First-principles data

Co6Ge2Si (#189) was studied in r2SCAN meta-GGA, where its total magnetic moment per atom equals 0.8 μ_B/atom.
CuPtFe (#44) was studied in DFT-LDA, where its total magnetic moment per atom equals 1.1 μ_B/atom.
A thin (110)-oriented layer of FeNi (about 9 Å thick ({100} on the underlying cubic axes), with Ru for the outermost Fe) was studied in r2SCAN meta-GGA, where its total magnetic moment per atom equals 1.6 μ_B/atom.
Within vdW-DF2, the (0001) surface of Al2CoFe4 (#166) (11.5 Å film) is found to have a total magnetic moment per atom of 1.2 μ_B/atom.
The (100) surface of BiUTe (#129) (6.5 Å film) was studied in HSE06 hybrid DFT, where its total magnetic moment per atom equals 0.9 μ_B/atom.
Within HSE06 hybrid DFT, the (11-20) surface of manganese selenide (#194) (5.6 Å film) (remark: not the ground state) is found to have a total magnetic moment per atom of 2.5 μ_B/atom.
Within r2SCAN meta-GGA, samarium orthoferrite (#62) (remark: doubtful: the cells may differ in a second way, such as a distortion that only some of them made, so their differences needn't come from the stated change) is found to have a total magnetic moment per atom of 2.0 μ_B/atom. When SmFeO3 (Pnma) is measured, the saturation moment per atom is 0.0082 μB (orthoferrite, in a saturating field, weak ferromagnetic moment of canted antiferromagnet).
A two-dimensional crystal of VMo2Se5Te (#8) (1 layer) was studied in r2SCAN+D3(BJ), where its total magnetic moment per atom equals 0.1 μ_B/atom.
Within DFT (PBEsol), a (001) film of Co2Ni (about 10 Å thick ({100} on the underlying cubic axes), with Ru for the outermost Co) is found to have a total magnetic moment per atom of 1.3 μ_B/atom.
Within DFT (PBEsol), the (100) surface of Cu2UGe2 (#139) (7.9 Å film) is found to have a total magnetic moment per atom of 0.6 μ_B/atom.
Within DFT-LDA, AlMn2Si (#123) is found to have a total magnetic moment per atom of 0.6 μ_B/atom.
Within r2SCAN meta-GGA, a thin (110)-oriented layer of ZnCo2Si (about 11 Å thick (on the ordered crystal's own axes), with Fe for the outermost Co) is found to have a total magnetic moment per atom of 0.5 μ_B/atom.
Within DFT (PBEsol), the (111) surface of Al2Ti6C (#225) (14.1 Å film) is found to have a total magnetic moment per atom of 0.0 μ_B/atom.
Within optPBE-vdW, Ti6Mo2Al3Co (Cmmm) is found to have a total magnetic moment per atom of 0.1 μ_B/atom.
Within r2SCAN meta-GGA, the (10-10) surface of FeZrSb (#186) (11.2 Å film) is found to have a total magnetic moment per atom of 0.6 μ_B/atom.
A two-dimensional crystal of VNb3Te8 (#166) (3 layers) was studied in rVV10 (remark: not the ground state), where its total magnetic moment per atom equals 0.2 μ_B/atom.
Within r2SCAN meta-GGA, the (010) surface of Rh3Ir4Fe (#12) (5.4 Å film) is found to have a total magnetic moment per atom of 0.7 μ_B/atom.
The (001) surface of CuZn2P2O8 (P-1) (12.3 Å film) was studied in BEEF-vdW, where its total magnetic moment per atom equals 0.1 μ_B/atom.
Within HSE06 hybrid DFT, a thin (010)-oriented layer of IrBa3O6 (about 12 Å thick (on the ordered crystal's own axes)) (remark: not the ground state) is found to have a total magnetic moment per atom of 0.3 μ_B/atom.
Within vdW-DF-C09, a two-dimensional crystal of PdCr2Te6 (#162) (2 layers) is found to have a total magnetic moment per atom of 0.6 μ_B/atom.
Within PBEsol+U, NdRh2B2C (I4/mmm) is found to have a total magnetic moment per atom of 0.5 μ_B/atom.
A thin (100)-oriented layer of Ti2WHfO8 (about 10 Å thick ({100} on the underlying tetragonal axes)) was studied in DFT (PBEsol), where its total magnetic moment per atom equals 0.1 μ_B/atom.
Al2PdMn (#123) was studied in r2SCAN meta-GGA, where its total magnetic moment per atom equals 0.7 μ_B/atom.
The (10-10) surface of PdCo5 (#164) (6.6 Å film) was studied in DFT (PBEsol), where its total magnetic moment per atom equals 1.5 μ_B/atom.